Simulation summary

cubic ordered W0.125Mo0.875 (space group Fm-3m) by rVV10 -> average volume per atom 16 Å3/atom